Calculated properties

We ran RPBE on a (1 1 1)-oriented surface of LaYSn₆ (Fm3̄m, No. 225) (slab: large) and found that its adsorption energy of F by RPBE is -1.62 eV, its adsorption energy of NH3 by RPBE is -0.71 eV and its adsorption energy of F less that of NH3 by RPBE is -0.91 eV.
When Ca₂Al₂Ge₂Te (P3m1, No. 156) is calculated with HSE, the calculated band gap is 0.33 eV.
When a (2 1 0)-oriented surface of Co₃SiN₄ (Pmn2₁, No. 31) is calculated with r²SCAN, the work function is 5.09 eV.
When Eu₃Zn₂Sb₄ (C2/m, No. 12) is calculated with r2SCAN+rVV10, the mean energy of a set of vacancies is 1.03 eV.
We ran r2SCAN+rVV10 on a (1 0 4)-oriented surface of Na₄Li₃Ba₈AgTe₈F₈ (Pmm2, No. 25) and found that its surface energy is 0.49 J/m2.
We ran r²SCAN on a (3 3 1)-oriented surface of ScNiPt₆ (Fm3̄m, No. 225) and found that its surface energy is 1.91 J/m2.
We ran r2SCANh on a neutral vacancy on the nitrogen sublattice in ThNH (R3̄m, No. 166) (N-rich regime) and found that its defect formation energy is 4.31 eV.
When a dilute O dopant in TaMo₂C₃ (P6₃/mmc, No. 194) is calculated with r²SCAN, the heat of solution of O on C's site is -1.65 eV, the heat of solution of O on C's site at saturation is 2.21 eV and the change of volume by one atom of O on C's site is 0.8 Å³.
When MgZnGeSeBrCl₃ (P3m1, No. 156) (start: r²SCAN) is calculated with G0W0@r2SCAN, the least direct gap by G0W0 from r2SCAN is 3.85 eV and the excess of the least direct gap over the band gap by G0W0 from r2SCAN is 0.26 eV.
We ran r²SCAN on a (1 0 0)-oriented surface of niobium(IV) oxide (I4₁/a, No. 88) and found that its surface energy is 1.25 J/m2.
We ran r2SCAN+rVV10 on a neutral vacancy on the indium sublattice in tetraindium triselenide (Pnnm, No. 58) and found that its change of the net moment by a vacancy is 0.00 μB.
We ran r²SCAN on Mg₄InTe₃₀O₆₅ (R3̄, No. 148) (remark: the magnetic order is undecided) and found that its net moment is 0.01 μB/atom.
We ran r2SCAN+rVV10 on AgTeS (P2₁3, No. 198) and found that its net moment is 0.00 μB/atom.
We ran r2SCAN+rVV10 on the (112) surface of VMnP (P4/nmm) and found that its surface energy is 2.12 J/m2.
When Sc₆Nb₃C₈ (P1̄, No. 2) is calculated with r²SCAN, the net moment is 0.06 μB/atom.
We ran r2SCAN+rVV10 on zinc-blende MgSe (F-43m) and found that its shear modulus is 17 GPa and its Young's modulus is 46 GPa.
We ran r2SCAN+rVV10 on the (100) surface of Na4(BH4)3Br (P-42m) and found that its semilocal ionisation energy is 7.03 eV and its semilocal electron affinity is 0.57 eV.
We ran the study of doping limits (r2SCAN, against HSE06's band edges) on Rb2SrTa2O7 (I4/mmm) and found that its p-type doping limit above the valence-band top is 1.24 eV.
We ran GGA-PBEsol on the (010) surface of TiGe2 (Cmcm) and found that its surface energy is 1.43 J/m2.
As measured, Zn2GeO4 (R-3) has a band gap of 4.9 eV (300 K). When rhombohedral zinc orthogermanate is calculated with an optimally tuned hybrid with spin-orbit coupling, the calculated band gap is 5.30 eV.
When Ag₃CdAl₂ (P3m1, No. 156) is calculated with r²SCAN, the energy of formation is 0.00 eV/atom.
We ran r²SCAN on the (110) surface of Ti2RuPd2 (I4/mmm) and found that its surface energy is 1.95 J/m2.
We ran r²SCAN on Sr₈NiFe₆RhO₂₄ (P4/mmm, No. 123) and found that its density is 5.82 g/cm³, its energy above competing phases is 15 meV/atom and its states at Fermi level is 0.18 per eV per atom.
When Co₂Cr₃O₁₂ (Pbcn, No. 60) is calculated with HSE, the calculated least direct gap is 3.04 eV.